[r²SCAN+rVV10] low-cristobalite SiO₂(101) (single-silanol coverage: 4.9 nm⁻²), band of the Ge-O stretch of O bonded to Ge and Hf (mixed with the Hf-O stretch of O bonded to Ge and Hf; one mode per cell) at the reacting site after the step Ge-O-H* + HfCl4 → Ge-O-HfCl3* + HCl (earlier: GeCl4 binds at O-H and loses Cl as HCl, then H2O replaces the grafted group's Cl with OH, releasing HCl (three times)), 1.6 nm² supercell (remark: not checked against measurements; the product may have lower forms): IIR per cell (E ⊥ surface) = 50 km/mol